* reaction Al(C2H5)3* → Al(C2H5)2* + C2H5* on Al-terminated γ-TiAl(110) precovered with 2.9 CH3CH(CH3)O per nm², supercell area of 1.37 nm²: rev-vdW-DF2 (remark: the saddle has no imaginary mode on a rigid slab) Al-C distance in the transition state (breaking bond) 2.56 Å, net Bader charge on the adsorbate in the transition state -0.81 e, zero-point correction to the forward barrier 0.00 eV
* the reaction Al(CH2CHCH2)(N(CH3)2)2* → Al(N(CH3)2)2* + CH2CHCH2* on Al-terminated Ni2Al3(10-11): rev-vdW-DF2 (remark: the barrier may be too low, as DFT didn't follow the whole path; the barrier may be far too high, as the path may not begin at the reactant's lowest pose) Al-C distance in the transition state (breaking bond) 3.17 Å, magnitude of the transition state's imaginary frequency (rigid slab) 42 cm-1, net Bader charge on the adsorbate in the transition state -1.74 e, zero-point correction to the forward barrier 0.00 eV
* reaction Al(CH3)* → Al* + CH3* on Al/Rh-terminated RhAl(110) precovered with 15.8 Al per nm², supercell area of 1.01 nm²: rev-vdW-DF2 Al-C distance in the transition state (breaking bond) 2.15 Å, magnitude of the transition state's imaginary frequency (rigid slab) 19 cm-1, zero-point correction to the forward barrier -0.03 eV
* reaction Al(N(CH3)2)(MeCp)* → Al(N(CH3)2)* + (MeCp)* on Al-terminated D023-ZrAl3(110): rev-vdW-DF2 Al-C distance in the transition state (breaking bond) 2.77 Å, magnitude of the transition state's imaginary frequency (rigid slab) 58 cm-1, net Bader charge on the adsorbate in the transition state -1.13 e, zero-point correction to the forward barrier -0.04 eV